DFT results

FeNiLa<sub>3</sub>S<sub>7</sub> in No. 173 by r2SCAN meta-GGA -> nearest neighbours (Fe–S) 2.23 Å, nearest neighbours (Ni–S) 2.46 Å, nearest neighbours (La–S) 2.89 Å
Cd<sub>2</sub>AgK<sub>3</sub>Cl<sub>9</sub> in No. 164 by r2SCAN+rVV10 -> nearest neighbours (Ag–Cl) 2.55 Å, nearest neighbours (Cd–Cl) 2.56 Å, nearest neighbours (K–Cl) 3.54 Å
MoPaGaO<sub>6</sub> in No. 102 by r2SCAN meta-GGA -> nearest neighbours (Mo–O) 1.91 Å, nearest neighbours (Ga–O) 1.92 Å, nearest neighbours (Pa–O) 2.13 Å
La6Ge2Sb3Te in C2/m by r2SCAN+rVV10 -> nearest neighbours (La–Ge) 3.09 Å, nearest neighbours (La–Sb) 3.18 Å, nearest neighbours (La–Te) 3.25 Å
NaYb2TaO6 in Pmn21 by r2SCAN meta-GGA -> nearest neighbours (Ta–O) 1.95 Å, nearest neighbours (Na–O) 2.13 Å, nearest neighbours (Yb–O) 2.19 Å
Rb2YbBr4 in I4/mmm by r2SCAN+rVV10 -> nearest neighbours (Yb–Br) 2.79 Å, nearest neighbours (Rb–Br) 3.33 Å
C<sub>22</sub>H<sub>18</sub>CuN<sub>10</sub>O<sub>14</sub>S<sub>4</sub> in No. 2 by r2SCAN+rVV10 -> nearest neighbours (Cu–O) 1.96 Å
IrYbF<sub>6</sub> in No. 225 by r2SCAN meta-GGA -> nearest neighbours (Ir–F) 1.99 Å, nearest neighbours (Yb–F) 2.15 Å
YNa<sub>2</sub>RbCl<sub>6</sub> in No. 146 by r2SCAN+rVV10 -> nearest neighbours (Y–Cl) 2.65 Å, nearest neighbours (Na–Cl) 2.71 Å, nearest neighbours (Rb–Cl) 3.14 Å
Al<sub>7</sub>Pd<sub>4</sub>Sr<sub>3</sub> in No. 12 by r2SCAN meta-GGA -> nearest neighbours (Pd–Al) 2.48 Å, nearest neighbours (Sr–Pd) 3.11 Å
Ru<sub>3</sub>PuBa<sub>4</sub>O<sub>12</sub> in No. 166 by r2SCAN+U -> nearest neighbours (Ru–O) 1.96 Å, nearest neighbours (Pu–O) 2.18 Å, nearest neighbours (Ba–O) 2.80 Å
Na6UO6 in R-3 by r2SCAN meta-GGA -> nearest neighbours (U–O) 2.11 Å, nearest neighbours (Na–O) 2.29 Å
NaVN2 in I-42d by r2SCAN meta-GGA -> nearest neighbours (V–N) 1.80 Å, nearest neighbours (Na–N) 2.46 Å
PuLaNa<sub>2</sub>O<sub>6</sub> in No. 14 by r2SCAN+U -> nearest neighbours (Pu–O) 1.99 Å, nearest neighbours (La–O) 2.36 Å, nearest neighbours (Na–O) 2.37 Å
Hf2WMn3 in R-3m by r2SCAN meta-GGA -> nearest neighbours (W–Mn) 2.50 Å, nearest neighbours (Hf–Mn) 2.92 Å
RbLiSm2S4 in Cmcm by r2SCAN+rVV10 -> nearest neighbours (Li–S) 2.37 Å, nearest neighbours (Sm–S) 2.78 Å, nearest neighbours (Rb–S) 3.28 Å